DFT results

| compound | space group | theory | result |
|---|---|---|---|
| Ag₂Au₈Al | C2/m, monoclinic | r2SCAN meta-GGA | electronic density of states N(EF) with SO coupling 0.28 per eV per atom |
| La₂TiPt₄Ga₃ | P4̄m2, tetragonal | r2SCAN meta-GGA | electronic density of states N(EF) with SO coupling 0.72 per eV per atom |
| Rh2Pt8Ag | C2/m | r2SCAN meta-GGA | electronic density of states N(EF) with SO coupling 1.27 per eV per atom |
| LaBiScO₂ | Cmcm, orthorhombic | r2SCAN meta-GGA | electronic density of states N(EF) with SO coupling 0.14 per eV per atom |
| SrIr₄Si₃ | P4/mmm, tetragonal | r2SCAN meta-GGA | electronic density of states N(EF) with SO coupling 0.38 per eV per atom |
| HfCuGe | I4/mmm, tetragonal | r2SCAN meta-GGA | electronic density of states N(EF) with SO coupling 0.24 per eV per atom |
| Pd₁₄AuSb | Amm2, orthorhombic | r2SCAN meta-GGA | electronic density of states N(EF) with SO coupling 1.23 per eV per atom |
| Hf₂Zr₃Zn₃ | Immm, orthorhombic | r2SCAN meta-GGA | electronic density of states N(EF) with SO coupling 0.57 per eV per atom; SOC-corrected cohesive energy 4.35 eV/atom |
| Sr₅Sb₃ | P6₃/mcm, hexagonal | r2SCAN+rVV10 | electronic density of states N(EF) with SO coupling 0.04 per eV per atom |
| Sc₂BiSb | R3̄m, rhombohedral | r2SCAN+rVV10 | electronic density of states N(EF) with SO coupling 0.17 per eV per atom |
| RhIr2Al3 | P4/mmm | r2SCAN meta-GGA | electronic density of states N(EF) with SO coupling 0.21 per eV per atom; SOC-corrected cohesive energy 5.86 eV/atom |
| Ba4PAt3 | Cmmm | r2SCAN+rVV10 | electronic density of states N(EF) with SO coupling 0.49 per eV per atom |
| Pd12Al3Sb | P4/mmm | r2SCAN meta-GGA | electronic density of states N(EF) with SO coupling 0.64 per eV per atom |
| Nb₄GaSb₂ | I4/mcm, tetragonal | r2SCAN meta-GGA | electronic density of states N(EF) with SO coupling 0.35 per eV per atom |
| Ta₂NbMo | P4/mmm, tetragonal | r2SCAN meta-GGA | electronic density of states N(EF) with SO coupling 1.13 per eV per atom |
| Ta3CrAl2C2 | P3m1 | r2SCAN meta-GGA | electronic density of states N(EF) with SO coupling 0.34 per eV per atom; SOC-corrected cohesive energy 6.51 eV/atom |
| MgInSn₂ | P4/mmm, tetragonal | r2SCAN meta-GGA | electronic density of states N(EF) with SO coupling 0.46 per eV per atom |
| Rb2ZnSb2 | C2/m | r2SCAN+rVV10 | electronic density of states N(EF) with SO coupling 0.05 per eV per atom |
| Sr3CaPt | C2/c | r2SCAN+rVV10 | electronic density of states N(EF) with SO coupling 0.56 per eV per atom |
| Mg₃Pt₁₂Ga | P4/mmm, tetragonal | r2SCAN meta-GGA | electronic density of states N(EF) with SO coupling 0.86 per eV per atom |
| CoPt₁₂Ga₃ | P4/mmm, tetragonal | r2SCAN meta-GGA | electronic density of states N(EF) with SO coupling 0.70 per eV per atom |
| NbPd₂Pt₄ | C2/m, monoclinic | r2SCAN meta-GGA | electronic density of states N(EF) with SO coupling 0.78 per eV per atom |
| ScIr₃B₃ | P6₃/m, hexagonal | r2SCAN meta-GGA | electronic density of states N(EF) with SO coupling 0.37 per eV per atom; SOC-corrected cohesive energy 6.53 eV/atom |
| K₂AgPbBr₆ | P2₁/c, monoclinic | r2SCAN+rVV10 | electronic density of states N(EF) with SO coupling 0.22 per eV per atom |
| Sc4Pd3Au | R-3m | r2SCAN meta-GGA | electronic density of states N(EF) with SO coupling 0.59 per eV per atom |
| NiIr₃Zn₄ | I4/mmm, tetragonal | r2SCAN meta-GGA | electronic density of states N(EF) with SO coupling 0.51 per eV per atom; SOC-corrected cohesive energy 3.90 eV/atom |
| Fe₇Sn₈ | P2/m, monoclinic | r2SCAN meta-GGA | electronic density of states N(EF) with SO coupling 0.44 per eV per atom |
| Hf₃PdPt₂ZnIn₂ | Amm2, orthorhombic | r2SCAN meta-GGA | electronic density of states N(EF) with SO coupling 0.22 per eV per atom |
| W₃Rh₃Pt₂ | Pmmm, orthorhombic | r2SCAN meta-GGA | electronic density of states N(EF) with SO coupling 0.60 per eV per atom; SOC-corrected cohesive energy 6.30 eV/atom |
| YPd15Sb4 | P4/mmm | r2SCAN meta-GGA | electronic density of states N(EF) with SO coupling 0.52 per eV per atom |
| LaPt₂InSi | P4/nmm, tetragonal | r2SCAN meta-GGA | electronic density of states N(EF) with SO coupling 0.60 per eV per atom |
| Sr3La2PuTe6 | C2/m | r2SCAN+rVV10 | electronic density of states N(EF) with SO coupling 0.52 per eV per atom |